Calculated properties

Q: What does r2SCAN+D3(BJ) give for ZrSn2Se6 (R-3, No. 148)?
A: The a is 6.631 angstrom, the c lattice constant is 18.77 angstrom, the theoretical density is 5.592 g/cc and the average nearest-neighbour interatomic distance is 2.710 angstrom.

Q: What does r²SCAN give for Zn3HgW2O8 (P1, No. 1) (+1.2% [001] uniaxial strain)?
A: The a is 4.788 angstrom, the length of lattice vector b is 6.718 angstrom, the c lattice constant is 7.070 angstrom, the theoretical density is 7.533 g/cc, the average nearest-neighbour interatomic distance is 1.900 angstrom and the smallest first-neighbour distance of mercury is 2.356 angstrom.

Task: estimate the r²SCAN result for Hf2ZnN (P6_3/mmc, No. 194) (6 GPa).
Answer: a 3.186 angstrom, c lattice constant 13.63 angstrom, theoretical density 12.10 g/cc, average nearest-neighbour interatomic distance 2.373 angstrom, smallest first-neighbour distance of zinc 2.846 angstrom and longest center-to-vertex distance in the Zn coordination polyhedron 3.186 angstrom

Q: What does r²SCAN give for BaCaRh2Ge2 (P4mm, No. 99)?
A: The a is 4.163 angstrom, the c lattice constant is 8.516 angstrom, the theoretical density is 5.946 g/cc and the average nearest-neighbour interatomic distance is 2.717 angstrom.

Task: estimate the r²SCAN result for Cd2GeSiBi4 (I-4) (at 3 GPa).
Answer: a 6.474 angstrom, c lattice constant 12.27 angstrom, theoretical density 7.504 g/cc, average nearest-neighbour interatomic distance 2.702 angstrom and average distance from the Bi site to its 4 nearest neighbors 2.757 angstrom

Q: What does r2SCAN+D3(BJ) give for VS2 (R-3m, No. 166) ((0001) plane strained biaxially by +0.8%)?
A: The a is 3.195 angstrom, the c lattice constant is 17.78 angstrom, the theoretical density is 3.646 g/cc, the average nearest-neighbour interatomic distance is 2.343 angstrom, the smallest first-neighbour distance of vanadium is 2.343 angstrom and the longest center-to-vertex distance in the V coordination polyhedron is 2.343 angstrom.

Measurements on PtCu (hongshiite, R-3m) find a density of 15.75 g/cm³.
Q: What does r²SCAN give for PtCu (Pmma, No. 51)?
A: The a is 4.355 angstrom, the length of lattice vector b is 2.794 angstrom, the c lattice constant is 4.421 angstrom, the theoretical density is 15.97 g/cc and the average nearest-neighbour interatomic distance is 2.597 angstrom.

Task: estimate the HSE06+D3 result for SiBr3 (R-3, No. 148) (3 GPa).
Answer: a 6.256 angstrom, c lattice constant 20.16 angstrom, theoretical density 3.905 g/cc, average nearest-neighbour interatomic distance 2.184 angstrom, smallest first-neighbour distance of bromine 2.184 angstrom and longest center-to-vertex distance in the Br coordination polyhedron 2.184 angstrom

Task: estimate the r²SCAN result for TeSe2 (P4_12_12, No. 92).
Answer: a 6.397 angstrom, c lattice constant 9.355 angstrom, theoretical density 4.955 g/cc and average nearest-neighbour interatomic distance 2.574 angstrom

Task: estimate the HSE06 result for InGa2P2Sb (Imm2, No. 44) (-1.5% [010] uniaxial strain).
Answer: a 4.093 angstrom, length of lattice vector b 4.068 angstrom, c lattice constant 17.69 angstrom, theoretical density 4.937 g/cc, average nearest-neighbour interatomic distance 2.468 angstrom and smallest first-neighbour distance of gallium 2.417 angstrom

Task: estimate the GGA-PBEsol result for Sr4Bi2O (I4mm).
Answer: a 4.962 angstrom, c lattice constant 17.52 angstrom, theoretical density 6.037 g/cc and average nearest-neighbour interatomic distance 2.877 angstrom

Task: estimate the r²SCAN result for Ca5Se4Te (I4/m, No. 87) ((001) plane strained biaxially by -1%).
Answer: a 9.429 angstrom, c lattice constant 6.064 angstrom, theoretical density 3.966 g/cc, average nearest-neighbour interatomic distance 2.920 angstrom, smallest first-neighbour distance of tellurium 3.032 angstrom and longest center-to-vertex distance in the Te coordination polyhedron 3.088 angstrom